Simulation summary

| compound | space group | case | method | result |
|---|---|---|---|---|
| titanium zinc silicide Ti₂ZnSi | Pmmm, No. 47 | (110)-oriented surface, slab thickness = 8.9 Å | GGA-PBEsol | mean NN distance 2.619 Å; slab thickness between the outermost nuclei 7.345 Å; shortest interatomic distance 2.478 Å |
| WVCN | R3m, No. 160 | oxygen replacing nitrogen, 25% O substitution | GGA-PBEsol | D(E) averaged from about 0.4 eV below to about 0.4 eV above EF 0.518 states/eV per atom |